Calculated properties

## nitrided SiO2 on 4H-SiC(11-20), added C atom (bonded to 4 C at 1.65 to 1.71 Å; 3.7 Å into the 4H-SiC from the interface) at C on Si's site (charge 0; 3.7 Å into the 4H-SiC from the interface) in a stack
PBEsol ΔSCF on HSE06 geometries results
remark: atoms' shifts narrowly missed their lab check; one small model of the interface
C 1s binding energy shift with respect to the average in the interior of defect-free 4H-SiC: 3.36 eV
carbon 1s chemical shift excluding final-state screening, referred to the average photoemission line inside the defect-free SiC (4H polytype): 3.46 eV
core-hole relaxation contribution to the C 1s chemical shift vs. the defect-free 4H-SiC interior average: -0.10 eV

## the reaction RhCl(CO)2* → RhCl(CO)* + CO* on Rh(100)
r2SCAN+rVV10//rev-vdW-DF2 results
remark: this method puts whole depositions too far uphill
reaction energy with each species adsorbed separately: -0.36 eV

## amorphous indium hafnium oxide (In:Hf = 5:1 in atomic ratio) with interstitial hydrogen, model 5 (155 atoms/cell), Fermi level at EC, reservoir ½H2
HISS results
remark: a learned potential made the glass; not checked against measurements
E_form (q = +1, most stable site): -0.78 eV
energy of formation at the most favourable site (charge -1, only the hydride included at -1): 0.23 eV
energy of formation at the most favourable site as a hydroxyl group with two neighbouring trapped electrons (charge -1): -0.08 eV

## ZrN (Fm-3m), in uniaxial strain normal to (111), lateral lattice held
RPBE results
true tensile stress σ at ε = 1.2%: 4.59 GPa
true tensile stress σ at ε = 3%: 11.1 GPa
true tensile stress σ at ε = 6%: 20.8 GPa
true tensile stress σ at ε = 9%: 29.5 GPa
true tensile stress σ at ε = 12%: 37.2 GPa
true tensile stress σ at ε = 15%: 43.9 GPa

## vitreous GeSe, reaction Ge-Ge + H2S → Ge-SH + H-Ge of one molecule with one Ge-Ge bond, at one 2.5 Å bond picked for a low product and as typical, with the attacked Ge bonded to 3 Se and 1 Ge, and the leaving Ge to 4 Ge at angles of 82°, 107° and 112° to the bond
rev-vdW-DF2 on r2SCAN+rVV10 geometries results
remark: the same calculation in r2SCAN+rVV10 missed its lab check on reaction energies; a learned potential made the glass
ΔEr with respect to the isolated gas molecule and the empty glass host (exothermic if < 0): 0.49 eV

## ligand-exchange intermediate for WBr5(g) + AlI3(g) → WBr4I(g) + AlBrI2(g), 2S+1 = 2, both reacting bonds (old and new) present
ωB97X-D3(BJ) results
d(W–Br) for the bond broken by the reaction: 2.67 Å
W-Br Mayer bond order (bond broken by the reaction): 0.56
d(Al–I) for the bond broken by the reaction: 2.58 Å
Al-I Mayer bond order (bond broken by the reaction): 0.73
separation of the tungsten and iodine atoms between which the reaction forms a bond: 2.82 Å
W-I MBO (bond formed on reaction): 0.69

## rock-salt tantalum carbide (Fm-3m, #225), He_i diffusion, path: the lowest for long-range travel
r²SCAN results
remark: not checked against measurements
lowest eigenvalue of the saddle-point elastic dipole tensor relative to the orientation-averaged ground state (positive for lattice expansion): -10.8 eV
middle principal value of the elastic dipole difference between the transition state and the orientational average of the ground state, positive for expansion: 9.3 eV
highest principal value of the activation elastic dipole tensor (saddle point minus orientation-averaged ground state, positive for expansion): 13.9 eV

## monoclinic gallium oxide, Ti–Al defect pair (Ti_Ga–Al_Ga), charge 0, spin 1/2, on the Ga site with 6 O at a mean 2.00 Å and the Ga site with 6 O at a mean 2.00 Å, about C1 symmetry, nucleus: Ti with 6 O at 1.96 to 2.15 Å, part of the defect and with the most spin
DD-PBE0 on HSE06 geometries results
spin-up minus spin-down electron count in the atom's Voronoi cell: 0.905 electrons

## clean monoclinic HfO2(-111) surface, F atom (in F3S; bonded to S, and to Hf of the surface; F-S 1.86 Å, F-surface Hf 2.26 Å) of reacted SF4 (split into F3S (on Hf and O) and F (on Hf)), θ = 0.76 nm⁻²
HSE06 ΔSCF on r2SCAN+rVV10 geometries results
remark: not checked against measurements; other products may be lower
F 1s binding energy shift with respect to the mean F bonded to S in the free SF4 molecule (4 atoms): -3.32 eV

## AlN(0001) surface with three F atoms per four surface Al atoms, surface Al atom (bonded to 3 N; 2.0 Å below the adsorbate-free surface's top heavy atom) beside reacted ZnEt2 (split into C2H5Zn (on F) and C2H5 (on Al)), θ = 1.00 nm⁻²
r2SCAN on r2SCAN+rVV10 geometries results
remark: the slab has an unscreened polarization field; other products may be lower
Bader charge on Al in the ground state: 2.38 e

## Ga-Zn-O in the amorphous phase (Ga:Zn at. ratio 1:1), Ga atom (bonded to 5 O; 3.83 Å from the defect) at an O vacancy holding one H (charge -1; as H on metal; the missing O was bonded to 1 Ga and 3 Zn; nearest metals Zn at 1.7 Å, Ga at 1.7 Å, Zn at 1.8 Å, Zn at 2.1 Å and Zn at 3.7 Å)
HSE06 on r2SCAN geometries results
remark: such values missed their lab check; a learned potential made the glass; it may ionize in a larger cell; metals trap two of the electrons
⁷¹Ga quadrupole coupling C_Q (eQV_zz/h): 18.3 MHz

## breakup of surface-bound HCOOH into adsorbed HCO and OH fragments on the (0001) face of ruthenium already carrying 2.9 CH2CHCH2 per square nanometer, A = 1.02 nm²
rev-vdW-DF2 results
remark: this method missed its lab check on clean surfaces' barriers
barrier height from the adsorbed reactant to the transition state: 0.18 eV
change in transition-state energy from the clean surface, with both energies relative to the gas: -0.03 eV

## A-type lanthanum oxide, substitutional Co on the La site (Co_La), charge -2, spin 1, about C1 symmetry, nucleus: La with 7 O at 2.37 to 2.71 Å and 1 Co at 3.10 Å, 3.1 Å from the atom with the most spin
r2SCAN on HSE06 geometries results
spin-up minus spin-down electron count in the atom's Voronoi cell: -0.013 electrons

## gas-phase dissociative ionization e⁻ + GaMe2(SiCl3) → GaMe(SiCl3) + CH3⁺ + 2 e⁻
CCSD(T)//ωB97X-D3(BJ) results
remark: not checked against measurements
Eth (thermochemical, 0 K): 13.01 eV

## densified form of amorphous SiO2, reaction Si-O + NH3 → Si-NH2 + H-O of one molecule with one Si-O bond, min. found across such bonds
r2SCAN+rVV10 results
remark: barely checked against measurements; the glass is a bond-switching model; probably about 0.2 eV too low, to judge by coupled cluster on molecules
barrier height ΔE‡ relative to the infinitely separated molecule and glass: 0.24 eV

## Sn(C3H4N2)2(H2O)3²⁺ (aq), roughly square pyramidal, singlet, ligand bound by 2 ring N, protonated at ring N ×2; ligand, in any protonation state: pyrazole
ωB97M-V/SMD//B3LYP-D4 with no outer waters results
Wiberg bond order of the Sn–N(ring) bond: 0.43
WBI_min(Sn–OH2): 0.12
max Wiberg BO for Sn–aqua bonds: 0.33